## AlN in P63mc, wurtzite structure, in uniaxial strain normal to (0001), lateral lattice held
r2SCAN results
separation of the aluminum–nitrogen neighbours most extended by the load at 0% applied tensile strain: 1.899 angstrom
separation of the aluminum–nitrogen neighbours most extended by the load at 1.2% applied tensile strain: 1.911 angstrom
separation of the aluminum–nitrogen neighbours most extended by the load at 3% applied tensile strain: 1.932 angstrom
separation of the aluminum–nitrogen neighbours most extended by the load at 6% applied tensile strain: 1.974 angstrom
separation of the aluminum–nitrogen neighbours most extended by the load at 9% applied tensile strain: 2.026 angstrom
separation of the aluminum–nitrogen neighbours most extended by the load at 12% applied tensile strain: 2.095 angstrom